Within HSE, the (101) surface of RhMo4V5 (P4/mmm, No. 123) (8.9 Å film) is found to have an E_vac − E_F of 3.54 eV. BiMnO3 (Pnma) was studied in LDA, where its density of states N(E) averaged over approximately E_F ± 0.4 eV equals 0.230 states/eV per atom, its spin polarization around the Fermi energy equals 34.68 % and its highest spin magnetic moment among all atomic sites equals 3.531 Bohr magnetons. When BiMnO3 (monoclinic perovskite, C2) is measured, the ordered moment is 3.2 μB (for Mn, 20 K, neutron powder diffraction). Within r²SCAN, the (010) surface of InSb3Se6 (P21/m, No. 11) (8.2 Å film) is found to have a VBM depth below vacuum of 5.30 eV. A neutral O-site vacancy (next to 1 Si) in SnGeSi2O8 (P-4, No. 81) (24-atom cell) was studied in HSE (remark: doubtful: the result may have an error that comes from the set-up or the analysis), where its mean outward NN displacement Δr around the defect equals -0.128 Å.